DFT results

Compound, Symmetry, System, measured, Theory, Vacuum work function [eV]
InTi4N3, P63/mmc, (0001) surface, -, DFT (r2SCAN), 4.48
NaAu2Ga, Pnma, (100) surface, -, DFT (r2SCAN), 3.01
Zr5Si3, I4/mcm, (111) surface, -, DFT (r2SCAN), 3.88
La2SiP(111) surface, Cmcm, -, -, DFT (r2SCAN), 2.98
La2Pd4Cu3(101) surface, Cmce, -, -, DFT (r2SCAN), 3.76
Mn2Pd4AlSn(01-18) surface, R-3m, -, -, DFT (r2SCAN), 4.49
Ni3Be2Si, P-3m1, "(11-20) surface, no spin", -, r2SCAN+rVV10, 5.20
Sr2Sb, I4/mmm, (001) surface, -, r2SCAN+rVV10, 1.91
hexagonal C40 titanium disilicide(11-20) surface, -, -, TiSi2 (Fddd): work function 3.95 eV, DFT (r2SCAN), 3.80
Fe2Ge3(01-12) surface, R-3c, -, -, DFT (r2SCAN), 4.60
ZrSn2, Fddd, (131) surface, -, r2SCAN+rVV10, 4.21
Li3Sr3Ni4N4(100) surface, Immm, NM calculation, -, DFT (LDA), 3.30